Calculations on RbKN4 (C2/m) with DFT-r2SCAN yield a volume of 19.5 Å³/atom.
Calculations on Li2H8AsPC2O6 (P21) with r2SCAN+D3(BJ) yield a volume of 10.0 Å³/atom.
Calculations on Cd4Hg6Se4TeS5 (Pm) with Stillinger-Weber (force field) yield a volume of 27.0 Å³/atom.
Calculations on cubic Au3Mn4RhSb4 (P-43m) with BEEF-vdW yield a volume of 22.1 Å³/atom.
With DFT-r2SCAN, we obtain for rhombohedral Ba2CoLa2O12Te2 (R-3) a volume of 13.8 Å³/atom.
Calculations on Sr5N2S2 (C2/m) with PET-OMAD-S (machine-learned potential) yield a volume of 24.5 Å³/atom.
With DFT-HSE06, we obtain for monoclinic AsNa6PS8 (Pm) a volume of 26.6 Å³/atom.
With MACE-MPA-0 (machine-learned potential), we obtain for CaAg2Ga (Pnma) a volume of 21.5 Å³/atom.
Calculations on monoclinic B2F2GeO3 (Cm) with r2SCAN+rVV10 yield a volume of 9.5 Å³/atom.
With DFT-HSE06, we obtain for orthorhombic AuNb2Ta3 (Cmmm) a volume of 17.7 Å³/atom.
With PET-MAD-S 1.6 (machine-learned potential), we obtain for orthorhombic B4RuU (Cmmm) a volume of 9.9 Å³/atom.
With DFT-r2SCAN, we obtain for La4Ru4SnGeSi2 (I4mm) a volume of 22.7 Å³/atom.
With PET-OMAD-S (machine-learned potential), we obtain for tetragonal Au7Ge6PdSn2Sr4 (I-42m) a volume of 21.6 Å³/atom.
Calculations on orthorhombic Bi8EuMg4Sr3 (Amm2) with MACE-MPA-0 (machine-learned potential) yield a volume of 32.3 Å³/atom.
With DFT-r2SCAN, we obtain for orthorhombic CoGe4La2Pt (Amm2) a volume of 20.2 Å³/atom.
With MACE-MPA-0 (machine-learned potential), we obtain for orthorhombic MoSiZr (Pnma) a volume of 17.0 Å³/atom.